First-principles data

We ran GGA-PBEsol on hafnium disulphide (P2_1/c) and found that its V/N is 19.5 Å³/atom.

We ran DD-r2SCANH on MgZn5Se6 (P3m1) (in the MgZn5S6 lattice) and found that its calculated direct band gap is 3.724 eV.

When LaAgCuIn3 (P-6m2) is calculated with GGA-PBEsol (remark: without LO-TO splitting), the ω_max(Γ) is 214 1/cm.

We ran DFT-LDA on HfNi2Ga (Fm-3m) and found that its electronic DOS in a window of about ±0.2 eV centered on the Fermi energy is 0.687 states/eV per atom and its avg. Fermi velocity vF is 3.667 10⁵ m/s.

We ran r²SCAN on CdSiF6 (R-3) (+2% biaxial strain in the (10-10) plane, other dimensions held) and found that its elastic strain energy is 2.524 meV/atom and its avg. in-plane stress (+ = tension) is 1.555 GPa.

When La4Pd2Zn2BC (I4/mmm) (ε = +2.4% along [100], all other strain components zero) is calculated with GGA-PBEsol, the electronic DOS in a window of about ±0.2 eV centered on the Fermi energy is 0.672 states/eV per atom, the elastic strain energy is 3.884 meV/atom and the stress along the uniaxial loading direction (positive for tension) is 2.275 GPa.

We ran SevenNet-0 (machine-learned potential) on ordered Zn0.25Hg0.75Te (R3m) (in the ZnCd3Te4 lattice) (remark: without LO-TO splitting) and found that its ω_max(Γ) is 154 1/cm.

We ran DD-RSH-CAM+SOC on SnGeSSe (Pmn2_1) and found that its calculated band gap Eg is 1.25 eV.

We ran r²SCAN on Cu2HgGeSe2Te2 (Fmm2) (under biaxial strain of -1.6% in the (010) plane) and found that its min. optical phonon freq. at Γ (imag. as negative) is 29.42 1/cm.

We ran r²SCAN on Cs2SrF4 (I4/mmm) (+1% biaxial (001) strain at constant perpendicular cell length) and found that its elastic strain energy is 1.216 meV/atom and its avg. in-plane stress (+ = tension) is 0.792 GPa.

When Mg2Zn3O5 (I4/mmm) (+3% biaxial strain in the (001) plane) is calculated with PET-OMAD-S+D3(BJ) (machine-learned potential), the V/N is 9.7 Å³/atom.

When Zr2NiGe (P2_1/m) is calculated with HSE, the electronic DOS in a window of about ±0.2 eV centered on the Fermi energy is 0.640 states/eV per atom.